Calculated properties

Formula  Symmetry  System  Method  Remark  λ  Electron MFP at 300 K [nm]
CaPdZn  Imma  -  r²SCAN  -  0.409  7.944
CMoN₂Ta₂  Pm  -  r²SCAN  -  0.190  16.50
Ir₇W  Fm-3m  -  r²SCAN  -  0.343  9.775
InMgRh₂  Fm-3m  at the lattice parameters of MgNi₂In  GGA-PBEsol  -  0.081  40.30
RuTa  Pnma  -  GGA-PBEsol  -  0.863  2.442
NbTi₃  Cmcm  -  r²SCAN  -  0.912  1.555
CoSiZn  P2₁/m  at the lattice parameters of CoAlSi  GGA-PBEsol  -  0.246  8.307
B₄Ta₃  Immm  -  GGA-PBEsol  -  0.339  12.17
MgNSr₃  Pm-3m  -  r²SCAN  -  0.222  8.128
NbW2CN2  Amm2  -  r²SCAN  -  0.579  5.359
CuMgRhZr  F-43m  -  r²SCAN  -  0.679  3.073
Mo₂W  Cmmm  -  r²SCAN  -  0.362  13.48
CaF2-type cobalt disilicide  -  under biaxial strain of +3% in the (110) plane, other dimensions fixed  r²SCAN  -  0.449  8.966
Cu₄MgSn  F-43m  -  r²SCAN  -  0.145  25.17
ordered Zr₀.₇₅Hf₀.₂₅N  Pmm2  -  r²SCAN  -  0.426  7.805
AgMg₂Pd  Fm-3m  -  r²SCAN  -  0.234  22.15
B₃Ta  C2/m  at the lattice parameters of VB₃  r²SCAN  -  0.156  41.65
N₄NbTaZr₂  Pmm2  -  r²SCAN  -  0.621  3.875
AlTa₇  Cmmm  at the lattice parameters of V₇Al  GGA-PBEsol  -  0.546  5.370
La₂P₄ScZr  P2/m  -  r²SCAN  -  0.214  12.83
IrPtSi₂  Pmn2₁  -  r²SCAN  -  0.320  10.14
MoTe₂ (molybdenum ditelluride)  Pnnm  -  GGA-PBEsol  doubtful  0.211  10.45
NbZrCN  Pmm2  -  r²SCAN  -  0.379  9.489
Al₃Ir  Cmcm  -  GGA-PBEsol  -  0.231  14.66